Computed values

FePt₃ intermetallic in I4/mmm, No. 139 by r2SCAN+rVV10 → electronic density of states near the Fermi level (within about 0.2 eV) 0.815 states/eV per atom, mean Fermi speed 3.296 10⁵ m/s, spin polarization near the Fermi level -19.12 %, maximum local spin moment 3.473 μ_B, M_orb for the most magnetic atomic species 0.090 μ_B; vs experiment: FePt3 (Cu3Au type, Pm-3m): ordered moment 3.3 μB (for Fe, 0 K, saturation moment)